Computed values

| compound | space group | system | expt. | method | result |
|---|---|---|---|---|---|
| YSc$_4$N$_5$ | I4/mmm | - | - | DFT-PBEsol | a-axis lattice constant 3.232 Å; cell length c 22.74 Å; density 4.737 g/cm^3; nearest-neighbor distance averaged over all atoms 2.213 Å |
| B$_2$NP | P$\bar{6}$m2 | - | - | r2SCAN+D3(BJ) | a-axis lattice constant 2.907 Å; cell length c 7.255 Å; density 2.083 g/cm^3; nearest-neighbor distance averaged over all atoms 1.678 Å |
| ordered Hf$_{0.5}$Ti$_{0.5}$Si$_2$ | Amm2 | -0.75% axial strain in the [100] direction | - | DFT-PBEsol | a-axis lattice constant 3.576 Å; b 3.599 Å; cell length c 13.94 Å; density 6.269 g/cm^3; nearest-neighbor distance averaged over all atoms 2.519 Å; minimum first-shell coordination distance d$_{min}$ of Si 2.399 Å |
| Ba | Im-3m | - | a = 5.013 Å (bcc), density 3.62 g/cm³ (298 K) | DFT-PBEsol | a-axis lattice constant 4.893 Å; density 3.893 g/cm^3; nearest-neighbor distance averaged over all atoms 4.237 Å; minimum nearest-neighbour distance for Ba 4.237 Å |
| Li4V3Zn3O12 | F222 | - | - | PBE+U | a-axis lattice constant 5.496 Å; b 10.11 Å; cell length c 16.55 Å |
| MgCu2SiO4 | P-3m1 | - | - | DFT-PBE | a-axis lattice constant 2.956 Å; cell length c 11.66 Å; density 4.580 g/cm^3; nearest-neighbor distance averaged over all atoms 1.862 Å; minimum first-shell coordination distance d$_{min}$ of Mg 2.038 Å; maximum distance from Mg to its first-shell neighbors 2.038 Å |
| ReMoS$_3$Se | P3m1 | -2% biaxial strain parallel to (0001) | - | PBE+D3(BJ) | a-axis lattice constant 3.072 Å; cell length c 12.55 Å; density 7.405 g/cm^3; nearest-neighbor distance averaged over all atoms 2.412 Å; minimum first-shell coordination distance d$_{min}$ of Mo 2.385 Å; maximum distance from Mo to its first-shell neighbors 2.386 Å |
| wurtzite GaN | - | +1.5% biaxial strain parallel to (0001) | unstrained GaN (P63mc): density 6.087 g/cm³; unstrained GaN (wurtzite, P63mc): a = 3.189, c = 5.186 Å (298 K) | DFT-PBE | a-axis lattice constant 3.267 Å; cell length c 5.210 Å; density 5.774 g/cm^3; nearest-neighbor distance averaged over all atoms 1.980 Å; minimum first-shell coordination distance d$_{min}$ of N 1.980 Å; maximum distance from N to its first-shell neighbors 1.987 Å |